Calculated properties

[rev-vdW-DF2] bare Cu(111) surface, ordered monolayer of the thiol C2H6S (R-SH → RS* + ½ H2, R = ethyl), 3.64 molecules per square nanometre, with 1 in the computational cell (remark: not checked against measurements): substrate workfunction (WF) before SAM deposition = 5.07 eV
[rev-vdW-DF2] bare W(110), ordered monolayer of the carboxylic acid C12H24O2 (R-COOH → RCOO* + ½ H2, R = undecyl), 3.54 molecules per nm², 1 per cell (remark: not checked against measurements): substrate workfunction (WF) before SAM deposition = 5.07 eV